With HSE06+rVV10 on r2SCAN+rVV10 geometries, we obtain for one Zr atom on free-standing monolayer 1T-TiS2 with two S vacancies, one in each face and as close as they can be (remark: not checked against measurements; the empty opening is metastable; a trap on the path costs more to leave) a through-sheet diffusion barrier from where the atom lands of 0.44 eV.